First-principles data

formula, case, theory, remark, core-level Zn 2p binding-energy shift (relative to its element's mean in the defect-free film) [eV]
amorphous indium zinc oxide with an atomic In:Zn ratio of 1:2, "Zn atom (neighbours O at 1.88, 1.92, 2.03 and 2.06 Å; nearest metal Zn at 2.82 Å; 2.57 Å from the defect) at interstitial H (charge +1; as a hydroxyl; nearest metals Zn at 2.3 Å, Zn at 2.4 Å, In at 2.5 Å, Zn at 2.5 Å and Zn at 2.6 Å)", r2SCAN ΔSCF, "not checked against measurements; a learned potential made the glass; without the cell's charged background, about 0.2 eV higher per unit of positive charge", 0.26
amorphous In-Ga-Zn-O (In:Ga:Zn = 2:3:1), "Zn atom (with a share of the trapped electrons; neighbours O at 1.94, 1.99 and 2.00 Å; nearest metal In at 2.82 Å; 3.69 Å from the defect) at interstitial H (charge -1; as a hydroxyl; nearest metals Ga at 2.5 Å, In at 2.7 Å, In at 2.8 Å, In at 3.0 Å and Ga at 3.0 Å)", r2SCAN ΔSCF, "not checked against measurements; a learned potential made the glass; it may ionize in a larger cell; metals trap two of the electrons, and in HSE06 such forms are almost never as stable as charge +1; without the cell's charged background, about 0.2 eV higher per unit of positive charge", -0.44